First-principles data

Within r²SCAN molecular dynamics, the recoil ejection of F from the surface of initially adsorbate-free W(110) slab with F added at an areal density of 28.3 nm⁻² (outermost F atom with 1 F-W bond to the surface, 6.796 eV recoil along the outward surface normal, 0.85 nm² cell, 0 K, single trajectory) is found to have a F restoring force (t = 6.84 fs) of 4.60 eV/Å, a F restoring force (t = 15.42 fs) of 3.20 eV/Å, a F restoring force (t = 26.8 fs) of 1.38 eV/Å, a F restoring force (t = 38.49 fs) of 0.72 eV/Å and a F restoring force (t = 54.56 fs) of 0.34 eV/Å.
The recoil ejection of F from the surface of initially bare Al(100), then modified (added F: 18.9 per nm²) (kick along the outward normal to the F atom, which has 1 F-Al bond to the surface and lies 0.01 Å below the highest atom, 1.27 nm² cell at 0 K, one trajectory after a recoil of 9.075 eV) was studied in r²SCAN molecular dynamics, where its F restoring force (t = 5.75 fs) equals 3.83 eV/Å, its F restoring force (t = 12.21 fs) equals 3.75 eV/Å, its F restoring force (t = 18.4 fs) equals 3.17 eV/Å, its F restoring force (t = 27.13 fs) equals 2.11 eV/Å, its F restoring force (t = 37.36 fs) equals 1.18 eV/Å and its F restoring force (t = 50.8 fs) equals 0.47 eV/Å.